Computed values

r²SCAN gives trigonal SnPbSi (space group P-3m1, no. 164) (in the unit cell of SnGeSi) an electronic density of states near the Fermi level (within about 0.2 eV) of 0.310 states/eV per atom. r²SCAN predicts that trigonal Mn2Fe7 (space group P-31m, no. 162) (remark: not the ground state; doubtful) has a ΔEf of 0.7 eV/atom. GGA-PBEsol predicts that hexagonal YNiAl (space group P-62m, no. 189) has a volume per atom of 18 A^3/atom. PET-OMat-S (machine-learned potential) predicts that monoclinic Sc6In3PN2 (space group C2/m, no. 12) has a ΔEf of -1.1 eV/atom. r²SCAN gives tetragonal PtLiZn (space group I4mm, no. 107) (in the unit cell of PtAuZn) a room-temperature resistivity of 11 μΩ-cm. PBEsol+DMFT predicts that monoclinic MnFeCo2Ni6 (space group Pm, no. 6) has a computed band gap of 0.0 eV. r²SCAN gives rhombohedral SrTiF6 (space group R-3m, no. 166) a hole effective mass (harmonic mean over directions) of 2.825 m_0. r²SCAN predicts that monoclinic BaNbP2O8 (space group C2/m, no. 12) (under uniaxial strain of +1.5% in the [100] direction) has a longest center-to-vertex distance in the P coordination polyhedron of 1.550 angstrom and an average transverse strain of -0.243 %. optB88-vdW predicts that tetragonal Cs2K2Mg4SbAs3 (space group I4mm, no. 107) (ε_biax = +0.75% in the (001) plane) has a strain energy per atom of 0.532 meV per atom and a ⟨σ∥⟩ (tension positive) of 0.377 GPa. GW (G0W0 from r2SCAN) predicts that tetragonal Mg2ZnO3 (space group I4/mmm, no. 139) has a computed band gap of 4.8 eV. MACE-MPA-0 (machine-learned potential) gives rhombohedral InGaAl2O6 (space group R3m, no. 160) an elastic tensor component C44 of 101.4 GPa, a Poisson's ratio (Voigt–Reuss–Hill average) of 0.315, a longitudinal wave speed cL in a polycrystal of 7.408 km s⁻¹, a transverse wave speed cT in a polycrystalline solid of 3.853 km s⁻¹ and an elastic Debye temperature θD of 583.4 K. HSE06 gives trigonal HfSSe (space group P-3m1, no. 164) a computed lowest direct bandgap of 2.409 eV. MACE-MPA-0 (machine-learned potential) gives KIn3Br4 (space group Cmmm) a volume per atom of 38 A^3/atom. r²SCAN predicts that hexagonal In2As (space group P63/mmc, no. 194) has a lowest optical phonon frequency at Γ (imaginary shown as negative) of -77.94 1/cm. HSE06 predicts that AuPd (space group Pmmn) has a computed band gap of 0.0 eV. r²SCAN predicts that hexagonal BaPdO3 (space group P6322, no. 182) (remark: without LO-TO splitting) has a highest-frequency Γ mode without LO–TO splitting of 612 1/cm. HSE06 predicts that monoclinic InGa2BAs4 (space group Cm, no. 8) has a computed band gap of 0.6 eV. MACE-MPA-0 (machine-learned potential) gives Mg2CuInSe4 (space group Cm) a volume per atom of 26 A^3/atom. HSE06 gives tetragonal Ga3AsBi2 (space group I-4m2, no. 119) a computed band gap of 0.0 eV. r²SCAN gives monoclinic PbHfO3 (space group Cm, no. 8) a highest phonon frequency at q = 0 for the cell used in the calculation of 782.0 1/cm. HISS+SOC gives tetragonal ZrOSe (space group P4/nmm, no. 129) (in the unit cell of ZrOS) a computed lowest direct bandgap of 1.107 eV. r²SCAN gives tetragonal Ti2Rh (space group I4/mmm, no. 139) (under uniaxial strain of -2% in the [001] direction) (remark: without LO-TO splitting) a highest-frequency Γ mode without LO–TO splitting of 356 1/cm. EAM (force field) predicts that trigonal CoPdNi4 (space group P3m1, no. 156) (+2.4% axial strain along [11-20] at fixed cross-section) (remark: without LO-TO splitting) has a highest-frequency Γ mode without LO–TO splitting of 296 1/cm. r²SCAN gives monoclinic Mg2Se3S (space group Pm, no. 6) a mean shortest distance from Se to any other atom of 2.327 angstrom and a mean shortest distance from S to any other atom of 2.256 angstrom. PET-MAD-S 1.6+D3(BJ) (machine-learned potential) gives chalcopyrite CdSnSb2 (ε_biax = -1.2% in the (100) plane) (remark: without LO-TO splitting) a highest-frequency Γ mode without LO–TO splitting of 189 1/cm. GGA-PBEsol predicts that orthorhombic CaLuNO (space group Pmma, no. 51) has a lowest optical phonon frequency at Γ (imaginary shown as negative) of 58.92 1/cm, an average ε∞ of 5.230 and a mean long-wavelength refractive index of 2.287. PET-OMat-S+D3(BJ) (machine-learned potential) predicts that In2Sb2S3Se3 (space group R3m) (+2% biaxial strain in the (0001) plane) has a volume per atom of 25 A^3/atom. GGA-PBEsol gives tetragonal W2SnP (space group P4mm, no. 99) a ΔEf of 0.0 eV/atom. r2SCAN+rVV10 gives tetragonal Sr3CaBr8 (space group I4/mmm, no. 139) (under uniaxial strain of +3% in the [001] direction) a computed band gap of 4.5 eV. r²SCAN gives trigonal V2CN (space group P3m1, no. 156) (in the unit cell of Ta2CN) a computed band gap of 0.0 eV. GGA-PBEsol gives cubic WRu (space group Pm-3m, no. 221) an electronic density of states near the Fermi level (within about 0.2 eV) of 1.722 states/eV per atom, a mean Fermi velocity ⟨vF⟩ of 3.685 10⁵ m/s, an electron spin polarization in an energy window around EF of 15.26 % and a max. atomic spin moment ms of 0.444 μ_B. GLLB-SC predicts that tetragonal MgScNO (space group P4/mmm, no. 123) (pressurized to 7.5 GPa) has a computed lowest direct bandgap of 2.459 eV.